Calculated properties

Within GGA-PBEsol, tetragonal P$_2$PtSi (#115) is found to have a density of states within about 0.2 eV of the Fermi energy of 0.272 states/eV per atom, an average v$_F$ of 6.146 10⁵ m/s, a Hill shear modulus of 39.62 GPa, a Hill-averaged Young's modulus of 107.5 GPa, a C11 of 161.2 GPa and a C12 of 80.31 GPa.

tetragonal AgBO$_4$Pb (#82) was studied in GGA-PBEsol, where its density of states within about 0.2 eV of the Fermi energy equals 0.303 states/eV per atom.

Within HISS, monoclinic Al$_3$Ti$_2$ (#12) is found to have a density of states within about 0.2 eV of the Fermi energy of 0.523 states/eV per atom.

tetragonal AlCu$_4$ScSiTi (#123) was studied in GGA-PBEsol, where its density of states within about 0.2 eV of the Fermi energy equals 0.348 states/eV per atom, its Hill shear modulus equals 51.67 GPa, its Hill-averaged Young's modulus equals 138.1 GPa, its C11 equals 232.0 GPa, its C12 equals 67.45 GPa and its C13 equals 125.5 GPa.

Within OFR2, NbRu5 (P-62m) is found to have a density of states within about 0.2 eV of the Fermi energy of 1.002 states/eV per atom.

Within DFT-LDA, MgY2S3 (P-3m1) is found to have a density of states within about 0.2 eV of the Fermi energy of 0.265 states/eV per atom.

β-titanium tribromide (#193) (P = 3 GPa) was studied in MS-PBEl (remark: doubtful: the k-mesh, or the interpolation on it, may be too coarse), where its density of states within about 0.2 eV of the Fermi energy equals 0.483 states/eV per atom, its spin polarization around the Fermi energy equals 45.25 % and its max. atomic spin moment m$_s$ equals 0.142 μB.

tetragonal AlEr$_2$La (#123) (with the lattice vectors of LaEr$_2$In) was studied in r²SCAN (remark: doubtful), where its density of states within about 0.2 eV of the Fermi energy equals 1.859 states/eV per atom.

Within r²SCAN, tetragonal AgPdY$_2$ (#123) (remark: doubtful) is found to have a density of states within about 0.2 eV of the Fermi energy of 0.643 states/eV per atom.

Within HSE, MoIr3 (P63/mmc) is found to have a density of states within about 0.2 eV of the Fermi energy of 0.411 states/eV per atom.

Within vdW-DF3-opt1, orthorhombic Hf$_2$SnZn$_2$ (#65) is found to have a density of states within about 0.2 eV of the Fermi energy of 0.442 states/eV per atom.

Within optB88-vdW, tetragonal Mg$_3$RuZr$_2$ (#123) is found to have a density of states within about 0.2 eV of the Fermi energy of 0.951 states/eV per atom.

rhombohedral BaRhZn$_2$ (#160) (with the lattice vectors of BaRhCu$_2$) was studied in HSE, where its density of states within about 0.2 eV of the Fermi energy equals 0.417 states/eV per atom and its average v$_F$ equals 4.622 10⁵ m/s.

Within r²SCAN, tetragonal Au$_2$In (#139) is found to have a density of states within about 0.2 eV of the Fermi energy of 0.311 states/eV per atom, an average v$_F$ of 12.01 10⁵ m/s, a Hill shear modulus of 12.94 GPa, a Hill-averaged Young's modulus of 37.21 GPa, a C11 of 101.4 GPa and a C12 of 80.27 GPa.

trigonal N$_4$Y$_3$Zr$_2$ (#164) was studied in OFR2, where its density of states within about 0.2 eV of the Fermi energy equals 0.435 states/eV per atom.

Within r²SCAN, tetragonal MgSrZn (#129) is found to have a density of states within about 0.2 eV of the Fermi energy of 0.651 states/eV per atom, an intraband plasma frequency ω$_p$ (isotropic average) of 5.008 eV, an intraband plasma frequency ω$_p$ (E ∥ ab) of 5.864 eV, a Drude plasma frequency for light polarized along c of 2.546 eV, a mean ρ$_0$ × λ over crystal directions of 13.39 10⁻¹⁶ Ω m² and an in-plane ρλ product of 9.758 10⁻¹⁶ Ω m².

Within HSEsol, hexagonal AuPbPr (#186) is found to have a density of states within about 0.2 eV of the Fermi energy of 0.104 states/eV per atom, a spin polarization around the Fermi energy of 66.32 % and a max. atomic spin moment m$_s$ of 2.017 μB.

orthorhombic GaGeSr$_2$ (#38) (with the lattice vectors of Ca$_2$GaGe) was studied in r²SCAN, where its density of states within about 0.2 eV of the Fermi energy equals 0.369 states/eV per atom, its average v$_F$ equals 3.309 10⁵ m/s, its intraband plasma frequency ω$_p$ (isotropic average) equals 2.189 eV and its mean ρ$_0$ × λ over crystal directions equals 38.57 10⁻¹⁶ Ω m².

Within r2SCAN+D3(BJ)-ATM, OsB (I41md) is found to have a density of states within about 0.2 eV of the Fermi energy of 0.500 states/eV per atom, an average v$_F$ of 4.150 10⁵ m/s, an intraband plasma frequency ω$_p$ (isotropic average) of 5.212 eV, an intraband plasma frequency ω$_p$ (E ∥ ab) of 5.336 eV, a Drude plasma frequency for light polarized along c of 4.954 eV and a mean ρ$_0$ × λ over crystal directions of 9.171 10⁻¹⁶ Ω m².

Within LAK, tetragonal Co$_2$GaHf (#123) (biaxial ε$_∥$ = +1.5%, (001) plane) is found to have a density of states within about 0.2 eV of the Fermi energy of 0.752 states/eV per atom and an average v$_F$ of 2.703 10⁵ m/s.

Within WC, tetragonal BaGe$_2$PdSi (#107) (biaxial ε$_∥$ = +3%, (100) plane) is found to have a density of states within about 0.2 eV of the Fermi energy of 0.388 states/eV per atom.

Within BEEF-vdW, trigonal S$_2$Se$_4$Ti$_3$ (#156) (biaxial ε$_∥$ = -0.5%, (0001) plane) is found to have a density of states within about 0.2 eV of the Fermi energy of 0.295 states/eV per atom, a strain energy E$_s$ of 0.615 meV per atom and a direction-averaged in-plane stress σ$_{ip}$ (positive for tension) of -0.610 GPa.

cubic La$_4$O (#221) (biaxial ε$_∥$ = -1.6%, (110) plane) was studied in HSE, where its density of states within about 0.2 eV of the Fermi energy equals 0.955 states/eV per atom, its strain energy E$_s$ equals 4.066 meV per atom and its direction-averaged in-plane stress σ$_{ip}$ (positive for tension) equals -1.464 GPa.

tetragonal BeBi$_4$CdGe$_2$ (#82) (with the lattice vectors of BeCdSn$_2$Bi$_4$) was studied in GGA-PBEsol, where its density of states within about 0.2 eV of the Fermi energy equals 0.174 states/eV per atom.

tetragonal MgSi$_3$Sr (#119) was studied in r²SCAN, where its density of states within about 0.2 eV of the Fermi energy equals 0.286 states/eV per atom, its intraband plasma frequency ω$_p$ (isotropic average) equals 4.580 eV, its intraband plasma frequency ω$_p$ (E ∥ ab) equals 4.948 eV, its Drude plasma frequency for light polarized along c equals 3.735 eV, its mean ρ$_0$ × λ over crystal directions equals 19.62 10⁻¹⁶ Ω m² and its in-plane ρλ product equals 17.98 10⁻¹⁶ Ω m².

Within HLE17, orthorhombic Br$_6$NO$_2$Pd (#65) (P = 1.5 GPa) is found to have a density of states within about 0.2 eV of the Fermi energy of 1.204 states/eV per atom.

Within GGA-PBEsol, cubic H$_3$NiZn (#221) is found to have a density of states within about 0.2 eV of the Fermi energy of 0.281 states/eV per atom.

hexagonal Au$_3$BCa (#187) was studied in WC+SOC, where its density of states within about 0.2 eV of the Fermi energy equals 0.369 states/eV per atom.

Within GGA-PBEsol, trigonal N$_5$Nb$_2$VZr$_2$ (#156) is found to have a density of states within about 0.2 eV of the Fermi energy of 0.353 states/eV per atom, a Hill shear modulus of 180.3 GPa, a Hill-averaged Young's modulus of 448.2 GPa, a C11 of 515.0 GPa, a C12 of 183.9 GPa and a C13 of 121.3 GPa.

tetragonal NNbZr (#129) was studied in HSE, where its density of states within about 0.2 eV of the Fermi energy equals 0.489 states/eV per atom.

Within GGA-PBEsol, trigonal Co$_2$Sb$_2$Ta (#164) is found to have a density of states within about 0.2 eV of the Fermi energy of 0.700 states/eV per atom, a C11 of 203.0 GPa, a C12 of 72.20 GPa, a C13 of 16.23 GPa, a C33 of 36.17 GPa and a C44 of -9.15 GPa.

hexagonal Hf$_5$Ta (#189) was studied in optB88-vdW, where its density of states within about 0.2 eV of the Fermi energy equals 1.228 states/eV per atom.